DFT results

Compound	System	Functional	Remark	Result
TaPt3 on diamond(111)	-	r2SCAN with HSE06 band edges	this method failed its lab check	E<sub>c</sub> − E<sub>F</sub> at the interface 4.22 eV; E<sub>F</sub> − E<sub>v</sub> at the interface 1.08 eV
orthorhombic Sr<sub>2</sub>Sn(100) on top of monoclinic Ta<sub>2</sub>O<sub>5</sub>(100)	-	r2SCAN+rVV10 with HSE06 band edges	-	valence-band offset (film minus the substrate) 4.56 eV; conduction-band offset (film minus the substrate) 0.40 eV
TaN(10-10) (P-6m2)/tetragonal CuBS<sub>2</sub>(110) stack	-	r2SCAN+rVV10 with HSE06 band edges	this method failed a lab check: a barrier's change between two metals on one substrate	E<sub>c</sub> − E<sub>F</sub> at the interface 2.05 eV; E<sub>F</sub> − E<sub>v</sub> at the interface 0.69 eV
4H-SiC(0001)–VSn<sub>2</sub> interface	-	r²SCAN	-	specific interface energy γ<sub>i</sub> 1.43 J/m^2
Zr<sub>0.8</sub>Ca<sub>0.2</sub>O<sub>1.8</sub> deposited on 4H-SiC	-	r²SCAN	a learned potential made the glass	mass density of the insulator 4.747 g/cm3; optical dielectric constant of the insulator 4.110
TiNiGa on Si(001)	-	r2SCAN with HSE06 band edges	this method failed its lab check	E<sub>c</sub> − E<sub>F</sub> at the interface 0.28 eV; E<sub>F</sub> − E<sub>v</sub> at the interface 0.84 eV
Si(100)–SrSi interface, with interfacial Li	-	r2SCAN with HSE06 band edges	this method failed its lab check	E<sub>c</sub> − E<sub>F</sub> at the interface 0.37 eV; E<sub>F</sub> − E<sub>v</sub> at the interface 0.75 eV
cubic BeTe(110)/tetragonal AlGaAs<sub>2</sub>(100) [zincblende (110)] stack	-	r2SCAN+rVV10	-	work of separation per unit interface area 1.54 J/m^2; shortest interfacial contact distance 2.22 Å; dipole-induced energy shift at the interface -0.09 eV
Pd(001) deposited on rock salt-type LiF(110)	-	r2SCAN+rVV10 with HSE06 band edges	-	E<sub>c</sub> − E<sub>F</sub> at the interface 6.49 eV
Ta<sub>3</sub>Cr on Al<sub>2</sub>O<sub>3</sub>	-	r²SCAN	a learned potential made the glass; this method failed a lab check: effective work function on HfO₂	effective work function 3.750 eV
tetragonal TiAl<sub>3</sub>(101)/cubic Mg<sub>2</sub>Sn(110) stack	-	r2SCAN+rVV10 with HSE06 band edges	this method failed a lab check: a barrier's change between two metals on one substrate	E<sub>c</sub> − E<sub>F</sub> at the interface 0.10 eV; E<sub>F</sub> − E<sub>v</sub> at the interface -0.06 eV
tetragonal Ta<sub>2</sub>Ni(110)/rhombohedral NaHF<sub>2</sub>(01-12) stack	-	r2SCAN+rVV10	-	shortest interfacial contact distance 2.15 Å; dipole-induced potential shift at the interface 2.01 eV
cubic Mo(111)/trigonal MgAl<sub>2</sub>C<sub>2</sub>(0001) stack	-	r2SCAN+rVV10	this method failed a lab check: work of separation	work of separation per unit area 2.48 J/m^2
Ir<sub>3</sub>Ba on ZrO<sub>2</sub>	-	r²SCAN	a learned potential made the glass; this method failed a lab check: effective work function on HfO₂	effective work function 3.622 eV
N_Si at the Ti<sub>5</sub>Si<sub>3</sub>(10-11)/Si(001) interface	1.69×10¹⁴/cm²	r²SCAN	another sort of site lies lower; the contact is strongly strained; an idealized interface; this method failed its lab check	energy difference, interstitial in the Si interior minus principal interface site 4.49 eV; energy on the substitutional site in the interior of Si relative to the main interface site 4.53 eV; energy change on moving the dopant from the main interface site to the Si lattice site in the seventh atomic layer on the Si side 4.46 eV; ΔE (substituting for Si in Si atomic layer 3, relative to the main interface site) 3.20 eV; relative energy when substituting for Si in the first Si atomic layer (main interface site = 0) 2.26 eV; ΔE vs. main interface site (Si site, 3rd atomic layer of Ti<sub>5</sub>Si<sub>3</sub>) 2.23 eV
In(101) on CaZrO3(001) (orthorhombic perovskite structure)	-	r2SCAN+rVV10	-	interfacial spacing d 2.33 Å